Calculated properties

SiSbTe3 (space group Cm, No. 8) (ordered, space group Cm, 63% unlike pairs) was studied in rev-vdW-DF2, where its DOS within ~0.4 eV of EF equals 0.395 states/eV per atom and its relative energy vs. the Cm ordering with 33% heteroatomic pairs equals -5.758 meV per atom.
MnFe3Pt (space group I4mm, No. 107) was studied in LDA (VWN), where its magnetization M equals 2.05 μB per atom.
K2Fe2AlGaH12 (space group C2, No. 5) ((001) biaxial strain, ε∥ = +3%, ε⊥ = 0) was studied in r²SCANh, where its calculated smallest direct gap equals 2.828 eV.
WNi2 (space group Cmcm, No. 63) was studied in r2SCAN meta-GGA, where its lattice parameter a equals 2.604 Å, its length of lattice vector b equals 13.43 Å, its c lattice constant equals 4.171 Å, its density ρ equals 13.71 g cm⁻³, its mean distance to the closest neighbouring atom equals 2.524 Å and its distance from tungsten to the closest atom in its first coordination shell equals 2.525 Å.
MgSc2HfO6 (space group P-6m2, No. 187) was studied in SevenNet-l3i5 (machine-learned potential), where its incompressibility equals 163 GPa.
Ti4Ru2Fe4Ir2Zn3Ga (space group Fmm2) (at 4 GPa) was studied in SevenNet-0 (machine-learned potential), where its mean atomic volume equals 13.3 A^3/atom.
PbGe2S3 (space group P21/m) was studied in PET-OMat-S (machine-learned potential) (remark: doubtful: it relaxed to a cell whose proportions differ from the given one's by over 8%), where its softest optical mode frequency at q = 0 (negative if unstable) equals 21.80 cm^-1.
Within PET-OMat-S (machine-learned potential), Ta2Nb2C5 (space group Cm) (-1.2% biaxial strain in the (001) plane) is found to have a strain energy of 6.354 meV per atom and a mean in-plane stress (negative in compression) of -6.988 GPa.
NaNbO3 (space group P4mm, No. 99) (shear strain of +5.4% between the [001] and [110] directions) was studied in r2SCAN meta-GGA (remark: doubtful), where its directionally averaged hole effective mass (harmonic mean) equals 1.580 m_e.
CaFe2B2 (space group I4/mmm, No. 139) (at 2 gigapascals) was studied in SCAN, where its magnetization M equals 0.41 μB per atom.
W4Ni3 (space group P6/mmm, No. 191) was studied in HSE06 hybrid DFT, where its ΔEf equals 0.25 eV/atom.
Nb3Mn (space group P4/nmm, No. 129) was studied in HSE06 hybrid DFT (remark: not the ground state), where its calculated VBM–CBM gap equals 0.00 eV.